According to DFT (LDA), the Pd(i)⁰ defect in Y3RhPd2InSn2 (space group Cm, monoclinic) (27-atom cell, chemical potentials of the pure elements) (remark: doubtful: it includes the strain energy of another functional's geometry) has an E_f of 0.87 eV.